DFT results

Formula & Case & Method & Remark & Result \\
\hline
clean (110) surface of tungsten & reaction MoF6 → MoF5* + F* at a full inhibitor layer of aniline (bound by aniline → C6H6N* + ½ H2; 2.0 per nm²), 1.48 nm² surface unit cell & r2SCAN+rVV10 & not checked against measurements; an unconfirmed saddle & transition-state energy relative to the separated reactants -4.31 eV; activation energy E$_a$ referenced to the adsorbed state 0.26 eV; change in transition-state energy on inhibition, inhibited minus uninhibited, most favourable site on each surface -1.07 eV \\
bare TiN(100) surface & reaction Ru(tmm)(CO)3 → Ru(tmm)(CO)2* + CO* (Ru(tmm)(CO)3 = tricarbonyl(trimethylenemethane)ruthenium) at a full inhibitor layer of 1-hexyne (bound by BuCCH → C6H9* + ½ H2; 5.6 per nm²), 1.78 nm² surface unit cell & optB88-vdW//r2SCAN+rVV10 & not checked against measurements; a higher saddle may lie on the way; a spectator ligand has slipped on or left its metal; an unconfirmed saddle; the inhibitors move aside, over an unknown barrier & transition-state energy relative to the separated reactants 2.20 eV; change in transition-state energy on inhibition, inhibited minus uninhibited, most favourable site on each surface 2.77 eV \\
β-Si3N4(0001) with 6.0 OH and 6.0 NH per nm² & reaction O-H* + HfCpCl3 → O-HfCl3* + CpH (HfCpCl3 = trichloro(cyclopentadienyl)hafnium), 1.50 nm² cell & r2SCAN+rVV10 & this method missed its lab check on barriers; the slab has a lower form & transition-state energy relative to the separated reactants 0.52 eV \\
clean (111) surface of copper & reaction HfCl4 → HfCl3* + Cl* at a full inhibitor layer of hexafluoroacetylacetone (enol) (bound by Hhfac → C5HO2F6* + ½ H2; 2.7 per nm²), 1.48 nm² surface unit cell & optB88-vdW//r2SCAN+rVV10 & not checked against measurements; the inhibitors move aside, over an unknown barrier; the top may be a constrained point on the way into the layer & transition-state energy relative to the separated reactants 0.50 eV; change in transition-state energy on inhibition, inhibited minus uninhibited, most favourable site on each surface 1.21 eV \\
clean (110) surface of molybdenum & reaction Mo(MeCp)(CO)2(NO) → Mo(MeCp)(CO)2(NO)* (between the inhibitors; Mo(MeCp)(CO)2(NO) = dicarbonyl(methylcyclopentadienyl)(nitrosyl)molybdenum) at a full inhibitor layer of butanethiol (bound by BuSH → C4H9S* + ½ H2; 5.9 per nm²), less one molecule per cell,, 1.54 nm² surface unit cell & optB88-vdW//r2SCAN+rVV10 & not checked against measurements; the inhibitors move aside, over an unknown barrier; the top may be a constrained point on the way into the layer & transition-state energy relative to the separated reactants 0.54 eV; activation energy E$_a$ referenced to the adsorbed state 1.12 eV \\
amorphous SiO2 with 4.1 OH per nm² & reaction [C11H19O2]* + Ru(EtCp)2 → EtCp* + [C11H19O2]Ru(EtCp)* (Ru(EtCp)2 = bis(ethylcyclopentadienyl)ruthenium) at a full inhibitor layer of 2,2,6,6-tetramethyl-3,5-heptanedione (enol) (bound by Hthd + OH* → C11H19O2* + H2O; 1.4 per nm²), less one molecule per cell,, 1.45 nm² cell & ωB97M-V//r2SCAN+rVV10 & not checked against measurements; from a constrained structure, not a true saddle; one patch of a glass that a learned potential made; the slab has a lower form & transition-state energy relative to the separated reactants 5.40 eV; activation energy E$_a$ referenced to the adsorbed state 6.50 eV \\
bare Ru(0001) & reaction Ru(EtCp)2 → C14H17Ru* + H* (by C-H scission; Ru(EtCp)2 = bis(ethylcyclopentadienyl)ruthenium) at a full inhibitor layer of pyridine (bound by pyridine → pyridine*; 2.5 per nm²), 1.57 nm² cell & rev-vdW-DF2//r2SCAN+rVV10 & not checked against measurements; other bonds change too; the inhibitors move aside, over an unknown barrier & transition-state energy relative to the separated reactants 0.51 eV; activation energy E$_a$ referenced to the adsorbed state 1.30 eV; change in transition-state energy on inhibition, inhibited minus uninhibited, most favourable site on each surface 2.34 eV; energy change of reaction from isolated reactants to adsorbed products -0.18 eV \\
amorphous HfO2 with 6.7 OH per nm² & reaction O-[C3H9Si]* + HfI4 → O-HfI3* + [C3H9Si]I at a full inhibitor layer of (dimethylamino)trimethylsilane (bound by SiMe3(NMe2) + H* → SiC3H9* + C2H7N; 2.5 per nm²), 1.19 nm² cell & optB88-vdW//r2SCAN+rVV10 & not checked against measurements; from a constrained structure, not a true saddle; one patch of a glass that a learned potential made & transition-state energy relative to the separated reactants -0.08 eV; activation energy E$_a$ referenced to the adsorbed state 0.84 eV \\
hydroxylated monoclinic ZrO2(-111), with 4.5 bridging OH per nm² & reaction O-H* + MoO2Cl2 → O-MoOCl2(OH)*, 1.33 nm² cell & ωB97M-V//r2SCAN+rVV10 & r2SCAN+rVV10 missed its lab check on barriers & transition-state energy relative to the separated reactants -1.23 eV \\
a-SiCN:H (39 at.% H, Si$_{36}$N$_{22}$C$_{28}$H$_{54}$) & reaction Si-CH3 + H2S → Si-SH + CH4 of one molecule with one Si-CH3 bond, one site picked for a low-lying TS, d(Si–C) = 1.88 Å, attacked Si bound to 1 N + 3 C, leaving C to 3 H + 1 Si, ∠Si–C–X = 106°, 112°, 116° & rev-vdW-DF2 on r2SCAN+rVV10 geometries & barely checked against measurements; the glass is a bond-switching model; probably about 0.2 eV too low, to judge by coupled cluster on molecules & relative TS energy ΔE$_{TS}$ (w.r.t. the gas-phase reactant and guest-free glass) 1.49 eV; barrier to reaction from the molecule's energetically most favourable state beside the bond 1.87 eV \\
amorphous SiBCN with 8% H (modelled as Si28B24N54C8H10) & reaction Si-C + H2O → Si-OH + H-C of one molecule with one Si-C bond, at one 2.01 Å bond picked as typical, with the attacked Si bonded to 2 N and 2 C, and the leaving C to 4 Si at angles of 91°, 115° and 117° to the bond & r2SCAN on r2SCAN+rVV10 geometries & barely checked against measurements; the glass is a bond-switching model; this glass's gap and easiest reactions may be those of defects; probably about 0.2 eV too low, to judge by coupled cluster on molecules & relative TS energy ΔE$_{TS}$ (w.r.t. the gas-phase reactant and guest-free glass) 4.13 eV; barrier to reaction from the molecule's energetically most favourable state beside the bond 0.09 eV \\
HfSiO$_4$ glass & reaction Hf-O + HCl → Hf-Cl + H-O of one molecule with one Hf-O bond, one typical reaction site, bond length 2.11 Å, first shell of the attacked Hf: 6 O, of the leaving O: 1 Si and 2 Hf at 92° and 135° to the bond & r2SCAN+rVV10 & barely checked against measurements; a learned potential made the glass; probably about 0.2 eV too low, to judge by coupled cluster on molecules; the search is unsure in glasses with a metal; the attacked bond doesn't fully break & relative TS energy ΔE$_{TS}$ (w.r.t. the gas-phase reactant and guest-free glass) 1.01 eV; barrier to reaction from the molecule's energetically most favourable state beside the bond 0.06 eV \\
amorphous Al2O3 with 7.2 OH per nm² & reaction O-H* + MoO2Cl2 → O-MoO2Cl* + HCl at a full inhibitor layer of CF3C2H4SH (bound by CF3C2H4SH + OH* → C3H4SF3* + H2O; 2.7 per nm²), 1.11 nm² cell & ωB97M-V//r2SCAN+rVV10 & not checked against measurements; an unconfirmed saddle; one patch of a glass that a learned potential made; the slab has a lower form & transition-state energy relative to the separated reactants -0.01 eV; activation energy E$_a$ referenced to the adsorbed state 1.34 eV \\
Ta$_2$O$_5$ glass & reaction Ta-O + NH3 → Ta-NH2 + H-O of one molecule with one Ta-O bond, at a typical Ta–O–Ta linkage of 167°, breaking bond 2.02 Å, target Ta bonded to 6 O, leaving O to 2 Ta & PBE0-D3(BJ) on r2SCAN+rVV10 geometries & barely checked against measurements; a learned potential made the glass; other bonds change too; probably about 0.2 eV too low, to judge by coupled cluster on molecules; the search is unsure in glasses with a metal; the attacked bond doesn't fully break; a higher saddle may lie on the way & relative TS energy ΔE$_{TS}$ (w.r.t. the gas-phase reactant and guest-free glass) 1.76 eV \\
silicon-rich hydrogenated amorphous silicon nitride (SiN:H) with 13% H (modelled as Si52N56H16) & reaction Si-N + H2 → Si-H + H-N of one molecule with one Si-N bond, at one 1.79 Å bond picked for a low transition state, with the attacked Si bonded to 2 N and 2 Si, and the leaving N to 3 Si at angles of 112° and 115° to the bond & PBE0-D3(BJ) on r2SCAN+rVV10 geometries & barely checked against measurements; the glass is a bond-switching model; probably about 0.2 eV too low, to judge by coupled cluster on molecules; the attacked bond doesn't fully break & relative TS energy ΔE$_{TS}$ (w.r.t. the gas-phase reactant and guest-free glass) 1.19 eV; barrier to reaction from the molecule's energetically most favourable state beside the bond 1.07 eV \\
hydrogenated amorphous silicon carbide (a-SiC:H, 42 at.% H, Si$_{40}$C$_{44}$H$_{60}$ cell) & reaction Si-C + H2O → Si-OH + H-C of one molecule with one Si-C bond, single typical site, bond length 1.9 Å, first shell of target Si: 4 C, of leaving C: 2 H and 2 Si, angles to the bond at C: 106°, 108°, 109° & PBE0-D3(BJ) on r2SCAN+rVV10 geometries & barely checked against measurements; the glass is a bond-switching model; probably about 0.2 eV too low, to judge by coupled cluster on molecules & relative TS energy ΔE$_{TS}$ (w.r.t. the gas-phase reactant and guest-free glass) 2.92 eV; barrier to reaction from the molecule's energetically most favourable state beside the bond 3.13 eV \\
Cu$_2$O(100) with 5.6 bridging OH per 100 Å² (model for the native oxide on copper) & reaction O-H* + Ru(tmm)(CO)3 → O-Ru(CO)3(tmm·H)* (Ru(tmm)(CO)3 = tricarbonyl(trimethylenemethane)ruthenium) at a full inhibitor layer of aniline (bound by aniline + OH* → C6H6N* + H2O; 4.2 per nm²), 1.43 nm² surface unit cell & r2SCAN+rVV10 & not checked against measurements; from a constrained structure, not a true saddle & transition-state energy relative to the separated reactants 3.45 eV; activation energy E$_a$ referenced to the adsorbed state 3.98 eV; change in transition-state energy on inhibition, inhibited minus uninhibited, most favourable site on each surface 3.26 eV \\